DFT results

compound, space group, system, method, remark, magnetic moment [Bohr magnetons per atom]
monoclinic CoAgCu (100) surface, "C2/m, monoclinic", 11.9 Å thick layer, PBEsol, -, 0.6
rhombohedral samarium oxyfluoride (0001) surface, -, 6.4 Å thick layer, r²SCAN+SOC, -, 1.7
monoclinic ordered CrAl0.5In0.5Se3, "Cm, monoclinic", -, MS-B86bl, -, 0.6
trigonal CoPt2Ni3, "P-3m1, trigonal", -, HSE12s, "doubtful: the run may have ended in a false, metastable or unconverged electronic or spin state", 0.9
trigonal TiMnCrO6, "P312, trigonal", -, PBEsol, not the ground state, 0.6
LaCoAs2, P4/nmm, "(101) surface, 10.9 Å film", PBEsol, -, 0.0
KGdS2, R-3m, -, HISS, -, 1.8
Y2CoAg, P4/mmm, "(110) surface, 4.7 Å film", r²SCAN, -, 0.2